## TaO2I (No. 63), temperature: 300
r²SCAN+rVV10 results
highest directional κL at 300 K (r2SCAN+vdW): 20.4 W/mK
lattice thermal conductivity along the least conductive direction at 300 K (BTE, r2SCAN): 1.32 W/mK
r2SCAN+rVV10 anisotropy ratio (max/min) of the lattice thermal conductivity at 300 K: 15.4
isotopically pure average lattice thermal conductivity at 300 K (r2SCAN, BTE): 12.60 W/mK
mean relative phonon linewidth at 300 K (dispersion-corrected r2SCAN): 1.6 %
coherence fraction κC/(κP + κC) at 300 K from r2SCAN BTE calculations: 1 %

## SnSeS (No. 164), temperature: 300
r²SCAN+rVV10 results
highest directional κL at 300 K (r2SCAN+vdW): 10.9 W/mK
isotopically pure average lattice thermal conductivity at 300 K (r2SCAN, BTE): 7.63 W/mK
fractional four-phonon contribution to the inverse lifetime of heat-carrying phonons at 300 K from Boltzmann transport theory at the r2SCAN level: 4 %
κ-weighted median phonon MFP (r2SCAN, BTE, 300 K): 41.1 nm

## TaOIBr (C2/m), temperature: 300
r²SCAN+rVV10 results
highest directional κL at 300 K (r2SCAN+vdW): 19.4 W/mK
lattice thermal conductivity along the least conductive direction at 300 K (BTE, r2SCAN): 1.10 W/mK
r2SCAN+rVV10 anisotropy ratio (max/min) of the lattice thermal conductivity at 300 K: 17.7
isotopically pure average lattice thermal conductivity at 300 K (r2SCAN, BTE): 11.51 W/mK
mean relative phonon linewidth at 300 K (dispersion-corrected r2SCAN): 1.2 %
coherence fraction κC/(κP + κC) at 300 K from r2SCAN BTE calculations: 1 %

## La2SiCl2 (No. 166), temperature: 300
r²SCAN+D4 results
highest directional κL at 300 K (r2SCAN+vdW): 7.8 W/mK
lattice thermal conductivity along the least conductive direction at 300 K (BTE, r2SCAN): 0.70 W/mK
r2SCAN+rVV10 anisotropy ratio (max/min) of the lattice thermal conductivity at 300 K: 11.2
isotopically pure average lattice thermal conductivity at 300 K (r2SCAN, BTE): 5.50 W/mK
mean relative phonon linewidth at 300 K (dispersion-corrected r2SCAN): 1.7 %
coherence fraction κC/(κP + κC) at 300 K from r2SCAN BTE calculations: 1 %

## HfSe2S (No. 11), temperature: 300
r²SCAN+D4 results
highest directional κL at 300 K (r2SCAN+vdW): 3.4 W/mK
isotopically pure average lattice thermal conductivity at 300 K (r2SCAN, BTE): 1.93 W/mK
mean relative phonon linewidth at 300 K (dispersion-corrected r2SCAN): 6.3 %
coherence fraction κC/(κP + κC) at 300 K from r2SCAN BTE calculations: 7 %
fractional four-phonon contribution to the inverse lifetime of heat-carrying phonons at 300 K from Boltzmann transport theory at the r2SCAN level: 24 %
κ-weighted median phonon MFP (r2SCAN, BTE, 300 K): 5.3 nm

## ErOBr (No. 129), temperature: 300
r²SCAN+rVV10 results
highest directional κL at 300 K (r2SCAN+vdW): 9.6 W/mK
isotopically pure average lattice thermal conductivity at 300 K (r2SCAN, BTE): 6.78 W/mK
fractional four-phonon contribution to the inverse lifetime of heat-carrying phonons at 300 K from Boltzmann transport theory at the r2SCAN level: 13 %
κ-weighted median phonon MFP (r2SCAN, BTE, 300 K): 15.0 nm

## matlockite-type DyOCl, temperature: 300
r²SCAN+rVV10 results
highest directional κL at 300 K (r2SCAN+vdW): 8.7 W/mK
isotopically pure average lattice thermal conductivity at 300 K (r2SCAN, BTE): 6.45 W/mK
fractional four-phonon contribution to the inverse lifetime of heat-carrying phonons at 300 K from Boltzmann transport theory at the r2SCAN level: 9 %
κ-weighted median phonon MFP (r2SCAN, BTE, 300 K): 12.0 nm

## TaNbSe2Cl2 (No. 156), temperature: 300
r²SCAN+D4 results
highest directional κL at 300 K (r2SCAN+vdW): 48.8 W/mK
r2SCAN+rVV10 anisotropy ratio (max/min) of the lattice thermal conductivity at 300 K: 74.2
isotopically pure average lattice thermal conductivity at 300 K (r2SCAN, BTE): 34.54 W/mK
mean relative phonon linewidth at 300 K (dispersion-corrected r2SCAN): 0.3 %
fractional four-phonon contribution to the inverse lifetime of heat-carrying phonons at 300 K from Boltzmann transport theory at the r2SCAN level: 4 %
κ-weighted median phonon MFP (r2SCAN, BTE, 300 K): 119.2 nm